hydroxylated (101) face of α-cristobalite SiO2 with 4.9 OH nm⁻² present as single silanols, band of the O-H stretch of OH bonded to Si (one mode per cell) at the reacting site after the step O-H* + SiH3(NiPr2) → O-SiH3* + HNiPr2, simulation cell of 1.6 nm²; r²SCAN+rVV10 (remark: not checked against measurements; the product may have lower forms); surface-normal component of the infrared intensity per cell 31 km/mol
amorphous Al2O3 with 7.2 OH per nm², MoO2Cl2 adsorbed on a full inhibitor layer of 1,2-ethanedithiol (bound by ethanedithiol + OH* → C2H5S2* + H2O; 2.7 per nm²), 1.11 nm² cell, gas at 10 Pa; transition-state theory on HSE06-D3(BJ)//r²SCAN+rVV10 (remark: not checked against measurements; one patch of a glass that a learned potential made; the slab has a lower form; with estimated vibrations); log10 θ_eq of the intact molecule at 400 °C, neglecting reactions -5.2
the gas-phase ligand exchange Cu(dmap)2 + SiH2Cl2 → Cu(dmap)Cl + SiH2ClOCH(CH2N(CH3)2)(CH3), dmap: 1-dimethylamino-2-propoxide; PBE0-D3(BJ)//ωB97X-D3(BJ) (remark: not checked against measurements); reaction enthalpy ΔH_r (298 K) -39.3 kJ mol⁻¹
amorphous mixed oxide of indium, gallium and zinc in the atomic proportions 1:3:6, O atom (bonded to 4 Zn; 3.12 Å from the defect) at interstitial H (charge -1; as H on metal; nearest metals Zn at 1.6 Å, Zn at 1.7 Å, Ga at 2.3 Å, Zn at 2.9 Å and Zn at 3.0 Å); LAK on r²SCAN geometries (remark: such values missed their lab check; a learned potential made the glass; usually not the lowest form at this charge); electric quadrupole coupling constant C_Q of the O-17 nucleus 2.23 MHz
non-crystalline Si3N4 with 4.3 surface NH2 and 4.3 surface NH per square nanometer, reaction N-H* + MoO2Cl2 → N-MoO2Cl* + HCl at a full inhibitor layer of pinacolborane (bound by HBpin + H* → BC6H12O2* + H2; 1.7 per nm²), less one molecule per cell,, 1.16 nm² supercell, gas pressure 10 Pa; transition-state theory on r²SCAN+rVV10 (remark: not checked against measurements; its edge-sharing tetrahedra may be unusually reactive; one patch of a glass that a learned potential made; the slab has a lower form; with estimated vibrations); log10(r_net / s⁻¹) per site at 250 °C, competing reactions neglected 0.5; log10(r_net / s⁻¹) per site at 400 °C, competing reactions neglected 1.2; log10(r_net / s⁻¹) per site at 550 °C, competing reactions neglected 1.0
wurtzite ZnO in P63mc, vacancy of O next to a vacancy of O, net spin 1 μB at charge +3 and 0 μB at charge +2; DFT (r2SCAN) (remark: one charge is never the lowest (negative U); the pair isn't bound at some charges; one charge would lose its carrier to a band; such values missed their lab check); accepting-mode phonon energy ħΩ for charge state +3, along the +3/+2 configuration coordinate 11 meV; E_rel (q = +2, from the q = +3 geometry) 0.95 eV; Huang–Rhys factor on the q = +2 potential energy surface, starting from the q = +3 structure 44; accepting-mode phonon energy ħΩ for charge state +2, along the +3/+2 configuration coordinate 18 meV; emission linewidth at 0 K for electron capture by the +3 charge state 0.35 eV
dissociative attachment of a free electron to TaCl3I (gas phase, products TaCl2I⁻ and Cl); PBE0-D3(BJ)//ωB97X-D3(BJ) (remark: not checked against measurements); reaction threshold energy from thermochemistry at 0 K 2.82 eV
CuAl2 in I4/mcm, tetragonal, vacancy-mediated Mg diffusion, substituting for Al, as a complex with a vacant Al site; DFT (r2SCAN); Bader charge on Mg in the most stable configuration 1.60 e; μ(Mg) in the lowest-energy state 0.0 Bohr magnetons; defect relaxation volume in the ground state -2.1 Å³; shortest Mg-Cu distance in the lowest-energy state 2.75 angstrom; shortest Mg-Al distance in the lowest-energy state 2.94 angstrom